Simulation summary

GeBiInTe4, sheet
functional: PBE
mean electron mass: 0.24 electron masses